DFT results

Compound  Space group  Case  Method  Remark  Result
cobalt disilicide  -  densely packed, square-faceted A step on the (111) facet, fluorite structure, unreconstructed, terraces terminated by a complete Si-Co-Si trilayer, single-layer step, from vicinal (223) with terrace width 15.2 Å, third most stable edge termination in PBEsol at mid-range chemical potentials, lowest-coordinated atom 4-fold Co, Si deficit of 1 per period relative to bulk plus terraces  r2SCAN+rVV10 on rescaled PBEsol geometries  this method missed its lab check  ledge energy per edge period with μ at the mean of its pure-element bounds 1566 meV; formation energy per unit length of step edge (chemical potentials centered between the pure-element bounds) 417.4 meV/Å; E_step per period (Co-rich, μ_Co = μ of pure Co) 1242 meV; E_step per period (Si-rich, μ_Si = μ of pure Si) 1891 meV
NiAl  Pm-3m  step along [011] on the Al-ended (100) surface, unreconstructed, one layer high, from the vicinal (6 -1 1) surface with terraces 12.2 Å wide, lowest-energy edge termination in PBEsol at midway chemical potentials, whose least coordinated atom is Al with 7 neighbours, with 1 fewer Al atom per period than the crystal and its terraces would have  r2SCAN+rVV10 on rescaled PBEsol geometries  this method missed its lab check  ledge energy per edge period with μ at the mean of its pure-element bounds 440 meV; formation energy per unit length of step edge (chemical potentials centered between the pure-element bounds) 109.0 meV/Å; E_step per period (Ni-rich, μ_Ni = μ of pure Ni) -248 meV; E_step per period (Al-rich, μ_Al = μ of pure Al) 1129 meV
Rh  Fm-3m  open step along [11-2] on the (111) surface, unreconstructed, one layer high, from the vicinal (354) surface with terraces 10.7 Å wide  LDA on rescaled PBEsol geometries  the same calculation in r2SCAN+rVV10 missed its lab check  energy to form one repeat length of step edge 1144 meV; E_step per unit length 248.9 meV/Å
NiSi2  -  B step (close-packed, with a triangular microfacet) on the (111) surface, fluorite structure, unreconstructed, terrace ending in a whole Si-Ni-Si layer, one layer high, from the vicinal (553) surface with terraces 14.3 Å wide, third lowest-energy edge termination in PBEsol at midway chemical potentials, whose least coordinated atom is Si with 4 neighbours, with 1 more Si atom per period than the crystal and its terraces would have  LDA on rescaled PBEsol geometries  the same calculation in r2SCAN+rVV10 missed its lab check  ledge energy per edge period with μ at the mean of its pure-element bounds 986 meV; formation energy per unit length of step edge (chemical potentials centered between the pure-element bounds) 260.0 meV/Å; E_step per period (Ni-rich, μ_Ni = μ of pure Ni) 1331 meV; E_step per period (Si-rich, μ_Si = μ of pure Si) 641 meV
ruthenium aluminide  Pm-3m, no. 221  ledge along [010] on the (100) surface terminated by the Al layer, (301) vicinal model, 8.9 Å terrace width, non-reconstructed one-layer step, energetically preferred edge termination in PBEsol halfway between the chemical potential limits, 6-coordinate Al as its lowest-coordinated atom, aluminum surplus of 0.5 atoms per edge repeat referenced to crystal and terraces  LDA on rescaled PBEsol geometries  the same calculation in r2SCAN+rVV10 missed its lab check  ledge energy per edge period with μ at the mean of its pure-element bounds 946 meV; formation energy per unit length of step edge (chemical potentials centered between the pure-element bounds) 319.5 meV/Å; E_step per period (Ru-rich, μ_Ru = μ of pure Ru) 1260 meV; E_step per period (Al-rich, μ_Al = μ of pure Al) 632 meV
molybdenum disilicide  -  [3-31] step on the (110) surface, C11b structure, unreconstructed, one layer high, from the vicinal (4 3 -3) surface with terraces 7.9 Å wide  r2SCAN+rVV10 on rescaled PBEsol geometries  this method missed its lab check  energy to form one repeat length of step edge 1085 meV; E_step per unit length 138.6 meV/Å
aluminum  Fm-3m, no. 225  [010] step on the (100) surface, unreconstructed, monatomic step, from vicinal (401), terrace width 8.0 Å  r2SCAN+rVV10 on rescaled PBEsol geometries  this method missed its lab check; not converged with the slab's thickness or the k-mesh  energy to form one repeat length of step edge 247 meV; E_step per unit length 62.1 meV/Å
ruthenium  P63/mmc, no. 194  step along the [-12-10] direction, of the type produced by an offcut toward (0001), on the (10-11)-oriented surface, monolayer-high step on the unreconstructed (30-34) vicinal surface, 15.6 Å wide terraces with closely spaced top two planes, PBEsol minimum-energy edge termination with 7-fold coordinated Ru as its least coordinated atom  DFT (PBEsol)  the same calculation in r2SCAN+rVV10 missed its lab check; depends on the convention for the terraces' area, here their perpendicular projection  energy to form one repeat length of step edge 396 meV; E_step per unit length 147.6 meV/Å
titanium nitride  Fm-3m, no. 225  [011] step on the (100) surface, stepped (7 -1 1) surface, terraces 10.4 Å across, non-reconstructed one-layer step, edge termination of second-lowest PBEsol formation energy with chemical potentials halfway between their limits, most undercoordinated atom Ti (3 neighbors), depleted in N by 0.5 atoms per repeat length relative to bulk and terraces  DFT (PBEsol)  the same calculation in r2SCAN+rVV10 missed its lab check  ledge energy per edge period with μ at the mean of its pure-element bounds 1372 meV; formation energy per unit length of step edge (chemical potentials centered between the pure-element bounds) 460.6 meV/Å; E_step per period (Ti-rich, μ_Ti = μ of pure Ti) 400 meV; E_step per period (N-rich, μ_N = μ of pure N) 2343 meV
Cu  Fm-3m  step along [1-10] on the (110) surface, unreconstructed, one layer high, from the vicinal (9 9 -1) surface with terraces 16.1 Å wide  r2SCAN+rVV10 on rescaled PBEsol geometries  this method missed its lab check; not converged with the slab's thickness or the k-mesh  energy to form one repeat length of step edge 16 meV; E_step per unit length 6.4 meV/Å
molybdenum  Im-3m, no. 229  step along the [01-1] direction, of the type produced by an offcut toward (111), on the (211)-oriented surface, unreconstructed, monatomic step, from vicinal (855), terrace width 11.7 Å  RPBE on rescaled PBEsol geometries  the same calculation in r2SCAN+rVV10 missed its lab check; depends on the convention for the terraces' area, here their perpendicular projection  energy to form one repeat length of step edge 310 meV; E_step per unit length 69.0 meV/Å
Pt  Fm-3m  B step (close-packed, with a triangular microfacet) on the (111) surface, unreconstructed, one layer high, from the vicinal (775) surface with terraces 15.2 Å wide  DFT (PBEsol)  the same calculation in r2SCAN+rVV10 missed its lab check  energy to form one repeat length of step edge 277 meV; E_step per unit length 100.0 meV/Å
iridium  Fm-3m, no. 225  close-packed step with a triangular microfacet (type B) between (111) terraces, unreconstructed, monatomic step, from vicinal (221), terrace width 7.8 Å  LDA on rescaled PBEsol geometries  the same calculation in r2SCAN+rVV10 missed its lab check  energy to form one repeat length of step edge 687 meV; E_step per unit length 253.9 meV/Å
tungsten disilicide  -  [1-11] step on the (110) surface, C11b structure, unreconstructed, one layer high, from the vicinal (3 2 -1) surface with terraces 9.8 Å wide, lowest-energy edge termination in PBEsol at midway chemical potentials, whose least coordinated atom is Si with 5 neighbours, stoichiometric  r2SCAN+rVV10 on rescaled PBEsol geometries  this method missed its lab check  energy to form one repeat length of step edge 386 meV; E_step per unit length 85.5 meV/Å
Ta  Im-3m  step along [1-10] on the (110) surface, unreconstructed, one layer high, from the vicinal (7 7 -2) surface with terraces 11.5 Å wide  RPBE on rescaled PBEsol geometries  the same calculation in r2SCAN+rVV10 missed its lab check  energy to form one repeat length of step edge 805 meV; E_step per unit length 170.5 meV/Å
cobalt  P63/mmc, no. 194  non-close-packed step running along [1-100] on the (0001) surface, average of the two alternating single-layer steps on the unreconstructed stepped (11-28) surface with 4.9 Å wide terraces  DFT (PBEsol)  the same calculation in r2SCAN+rVV10 missed its lab check  energy to form one repeat length of step edge 914 meV; E_step per unit length 215.0 meV/Å